Computed values

According to HSE06, N-decorated O vacancy near the interface of amorphous Al2O3 on amorphous SiO2 (distance from interface 1 into the amorphous Al2O3: 1.2 Å) (remark: one site in one model; includes a wider rearrangement of the stack; this method missed its lab check) has a transition level above valence band of amorphous Al2O3 (+2/+1) of 1.72 eV and a transition level above valence band of amorphous Al2O3 (+1/0) of 1.95 eV.
According to HSE06 on r²SCAN+rVV10 geometries, Al0.67Sc0.33N (wurtzite), Y content 4.17% of cation sites (fully relaxed, one Al30Sc16Y2N48 SQS, uniform switching through the layered hexagonal (P6_3/mmc) structure) has a calculated band gap (at the transition state) of 2.62 eV.
According to r²SCAN+rVV10, a Pca2_1 HfO2 (011) slab in vacuum (8 cation layers) (bulk P along [001], HF surface density of 1 per 37 Å² on each of the two faces) (remark: not checked against measurements; includes the effect of the field from its faces' net charge; it may have no barrier to the lower form; only metastable) has an excess energy per surface area (mean of both faces, relative to the crystal and free HF at 0 K) of 0.987 J/m², an energy relative to the bulk monoclinic (P21/c) phase and free HF at 0 K of 330.9 meV per cation and an energy above the lowest structure found for this film of 29 meV per cation.
According to LAK on r²SCAN geometries, an In atom (bonded to 6 O at 2.13 to 2.42 Å) in amorphous InGaZnO4 (cooled at 3 K/ps) (defect-free, quenched sample 7) (remark: such values missed their lab check, which had only other elements; a learned potential made the glass) has a quadrupole coupling C_Q of ¹¹⁵In of 188 MHz.
According to HSE06, the Mg_Si-O_N complex in beta-silicon nitride [P63/m] (lowest-energy structure taken separately for each charge) (remark: the supercell may bias an open shell's anisotropy; not checked against measurements) has a change in formation energy at a hydrostatic volume change of -1.5% (charge 0) of 188 meV, a change in formation energy at a hydrostatic volume change of +1.5% (charge 0) of -191 meV, a change in formation energy at -2% biaxial strain in the (001) plane (charge 0) of 398 meV, a change in formation energy at +2% biaxial strain in the (001) plane (charge 0) of -491 meV, a change in formation energy at -1% strain under uniaxial stress along [100] in the most favourable orientation (charge 0) of 49 meV and a change in formation energy at +1% strain under uniaxial stress along [100] in the most favourable orientation (charge 0) of -84 meV.
According to PBE0-D3(BJ)//ωB97X-D3(BJ), the gas-phase ion-pair formation e⁻ + MoCp2Br2 → MoCpBr2⁺ + Cp⁻ + e⁻ (remark: not checked against measurements) has a thermochemical threshold energy at 0 K of 7.99 eV.
According to HSE06 on r²SCAN+rVV10 geometries, antipolar orthorhombic Pbca ZrO2 with a scandium cation fraction of 6.25% and a compensating oxygen-vacancy concentration of 1.56% of O sites (in-plane lattice fixed to the polar phase's (001) plane at -1% biaxial strain, most stable orientation of this phase, one Zr30Sc2O63 special quasirandom structure) (remark: not checked against measurements) has a highest filled level relative to the polar Pca21 film's (aligned at the anions) of -0.11 eV and a lowest empty level relative to the polar Pca21 film's (aligned at the anions) of -0.07 eV.
At the transition-state theory on optB88-vdW//r²SCAN+rVV10 level, hexamethyldisilazane adsorbed on a-SiO2 with an OH site density of 4.1 sites/nm² (10 Pa gas pressure, 1.45 nm² cell) (remark: not checked against measurements; one patch of a glass that a learned potential made; the reference surface relaxed to a lower form; the slab has a lower form) shows a log10 of the equilibrium fractional coverage by the intact molecule, ignoring reactions (250 °C) of -2.1.
According to ωB97M-V without VV10//ωB97X-D3(BJ), gaseous Ru(dmpd) (name: (2,4-dimethylpentadienyl)ruthenium) (remark: not checked against measurements) has a mean static electronic polarizability of 18.3 Å³.
At the scalar-relativistic r²SCAN level, an isolated neutral As–Ba atom pair (energetically most favorable electronic state identified) shows an energy of the next electron configuration found above the lowest (0.3 Å apart) of 0.82 eV, an energy of the next electron configuration found above the lowest (0.4 Å apart) of 0.45 eV, an energy of the next electron configuration found above the lowest (0.6 Å apart) of 0.95 eV, an energy of the next electron configuration found above the lowest (0.7 Å apart) of 0.05 eV, an energy of the next electron configuration found above the lowest (1.1 Å apart) of 0.86 eV and an energy of the next electron configuration found above the lowest (1.2 Å apart) of 0.45 eV.
At the r²SCAN with HSE06 band edges level, a Sn_Ti center in tetragonal barium titanium oxide [P4mm] (dopant-favourable growth limit, (Δμ_Sn, Δμ_Ti) = (0, -4.7) eV with respect to the elements) (remark: the perfect host is probably unstable at 0 K; not checked against measurements) shows a formation energy with Fermi level at valence band top (charge 0) of 0.11 eV and a formation energy with Fermi level in mid gap of 0.11 eV.
At the r²SCAN-D4//ωB97X-D3(BJ) level, the gas-phase dissociative electron attachment e⁻ + B(vinyl)Cl2 → B(vinyl)Cl + Cl⁻ (remark: not checked against measurements) shows a thermochemical threshold energy at 0 K of 1.51 eV.